DFT results

Formula, Symmetry, System, Theory, Result
monoclinic Ca₂N₂H, "C2/c, no. 15", fixed Ba₂N₂H cell, DFT-PBEsol, density of states within about 0.2 eV of the Fermi level 0.607 states/eV per atom
Y2In2Se3S3, P1, -, DFT-PBEsol, transverse speed of sound in a polycrystal 1.910 km/s; elastic Debye temperature 218.8 K